Simulation summary

When a neutral vacancy on the Cs sublattice in tetragonal Cs$_2$TcBr$_4$I$_2$ (I4/mmm) (36-atom supercell) is calculated with vdW-DF3-opt1 (remark: doubtful: a missing or small moment may come from starting with too little spin, or none), the density of states within about 0.4 eV of the Fermi level is 0.857 states/eV per atom.